diamond cubic Si [Fd-3m], Au on Si's site next to interstitial Li, charge +1, spin 3/2, about C3v symmetry, nucleus: Au with 4 Si at 2.42 to 2.47 Å and 1 Li at 2.47 Å, part of the defect and with the most spin by PBEsol on HSE06 geometries (remark: transition-metal guests' couplings missed their lab check; the ground state is unsure; the orbital term is left out, and may be large) → A$_{iso}$(¹⁹⁷Au) -7.45 MHz, ¹⁹⁷Au anisotropic hyperfine coupling b (A$_{∥}$ = a + 2b) 0.03 MHz